We ran r2SCAN on Cu11Ca3 (Immm) and found that its formation energy per atom is -0.05 eV atom⁻¹.

We ran r2SCAN+rVV10 on PbKAs (P63mc) and found that its formation energy per atom is -0.46 eV atom⁻¹.

We ran r2SCAN on ScRh2Zn (Fm-3m) and found that its formation energy per atom is -0.82 eV atom⁻¹.

When Cs2AmBr5 (Pnma) is calculated with r2SCAN+rVV10, the formation energy per atom is -1.99 eV atom⁻¹.

When CePbRb2Se4 (P2/m) is calculated with r2SCAN+rVV10, the formation energy per atom is -1.47 eV atom⁻¹.

When GaPdMgY (F-43m) is calculated with r2SCAN, the formation energy per atom is -0.65 eV atom⁻¹.

When Dy5Ge3C (P63/mcm) is calculated with r2SCAN, the formation energy per atom is -0.87 eV atom⁻¹.

When Tl2InPu3O12 (C2) is calculated with r2SCAN, the formation energy per atom is -2.13 eV atom⁻¹.

When RbCaUBr6 (P-31c) is calculated with r2SCAN+U, the formation energy per atom is -2.03 eV atom⁻¹.

When DyPr2K3Te6 (C2/m) is calculated with r2SCAN+rVV10, the formation energy per atom is -1.67 eV atom⁻¹.

We ran r2SCAN on NiTiBaP2 (I-4m2) and found that its formation energy per atom is -1.17 eV atom⁻¹.

We ran r2SCAN on Bi2Au15Ca2 (R-3m) and found that its formation energy per atom is -0.25 eV atom⁻¹.

When Ir3Ca2O8 (C2/m) is calculated with r2SCAN, the formation energy per atom is -1.63 eV atom⁻¹.

We ran r2SCAN on InCu2RuY4 (R-3m) and found that its formation energy per atom is -0.37 eV atom⁻¹.

When Li2BaCu2P2 (R-3m) is calculated with r2SCAN, the formation energy per atom is -0.76 eV atom⁻¹.

When C12H11NO2 (P-1) is calculated with r2SCAN+rVV10, the formation energy per atom is -0.13 eV atom⁻¹.

We ran r2SCAN on Pd9MoMg2 (P4/mmm) and found that its formation energy per atom is -0.34 eV atom⁻¹.

We ran r2SCAN on GdRu2B2 (Fddd) and found that its formation energy per atom is -0.59 eV atom⁻¹.

We ran r2SCAN+rVV10 on K4NaPa3Se8 (R-3m) and found that its formation energy per atom is -1.60 eV atom⁻¹.

When FeNaAs2O7 (C2) is calculated with r2SCAN+U, the formation energy per atom is -1.65 eV atom⁻¹.

We ran r2SCAN+rVV10 on Rh4InTe8 (F-43m) and found that its formation energy per atom is -0.40 eV atom⁻¹.

When K6OBr4 (R-3c) is calculated with r2SCAN+rVV10, the formation energy per atom is -1.78 eV atom⁻¹.

When Bi2Zn2Ba (Pnma) is calculated with r2SCAN+rVV10, the formation energy per atom is -0.49 eV atom⁻¹.

We ran r2SCAN on HfCuZn2 (Cmcm) and found that its formation energy per atom is -0.20 eV atom⁻¹.